{"formula": "RbPbP", "sg": "P63mc", "case": "on the lattice of RbPbAs", "xc": "evGW0@PBEsol", "calculated band-gap energy [eV]": 0.74}
{"formula": "CdMnSe2", "sg": "Cm", "case": "+1.6% biaxial strain in the (001) plane, other dimensions held", "xc": "PET-OMat-S (machine-learned potential)", "strain energy E_s [meV atom⁻¹]": 4.530, "avg. in-plane stress (+ = tension) [GPa]": 1.590}
{"formula": "CaClI", "sg": "C2/m", "xc": "r²SCAN+rVV10", "calculated smallest valence-to-conduction band gap at the same k-point [eV]": 4.562}
{"formula": "CrFe5In2", "sg": "I4/mmm", "xc": "PBEsol+DMFT", "maximum long-time d-shell magnetic moment in the paramagnetic phase [Bohr magnetons]": 2.084, "max. d-shell μ_inst [Bohr magnetons]": 2.466}
{"formula": "Mn2FeSn", "sg": "P4/mmm", "case": "on the lattice of Mn2FeGe", "xc": "r²SCAN", "remark": "doubtful: it relaxed to a cell whose proportions differ from the given one's by over 8%", "near-Fermi-level density of states (DOS, window half-width ≈ 0.2 eV) [states/eV per atom]": 0.379, "⟨v_F⟩ [10⁵ m/s]": 2.735, "electron spin polarization in an energy window around E_F [%]": -21.45, "max. atomic spin moment m_s [Bohr magnetons]": 3.013}
{"formula": "Ti2C", "sg": "P-3m1", "xc": "AM05", "calculated band-gap energy [eV]": 0.00}
{"formula": "Cu4Hf2Se5S", "sg": "Pm", "xc": "r²SCAN", "CBM effective mass [mₑ]": 0.79}
{"formula": "VNi3", "sg": "P63/mmc", "case": "on the lattice of VCu3", "xc": "r²SCAN", "magnetic moment [μ_B/atom]": 0.00}
{"formula": "NaMnHf2F11", "sg": "C2/m", "xc": "PBE+U", "average volume per atom [A^3/atom]": 15.0}
{"formula": "In2GaAlN4", "sg": "Amm2", "case": "-1% uniaxial strain along [100]", "xc": "PBEsol", "calculated band-gap energy [eV]": 0.66}
{"formula": "K2ZrTaO6", "sg": "Fm-3m", "case": "+2.25% biaxial strain in the (001) plane", "xc": "r²SCAN", "near-Fermi-level density of states (DOS, window half-width ≈ 0.2 eV) [states/eV per atom]": 0.546, "strain energy E_s [meV atom⁻¹]": 16.52, "avg. in-plane stress (+ = tension) [GPa]": 8.103}
{"formula": "Pd3Ag2Sb", "sg": "Cmmm", "xc": "optB88-vdW", "near-Fermi-level density of states (DOS, window half-width ≈ 0.2 eV) [states/eV per atom]": 0.466}